Simulation summary

| compound | space group | functional | result |
|---|---|---|---|
| YInF4 | C2/c | r2SCAN+rVV10 | calculated bandgap energy 2.81 eV |
| NbNi | P4/mmm | HISS | softest optical mode frequency at q = 0 (negative if unstable) 185.9 cm⁻¹ |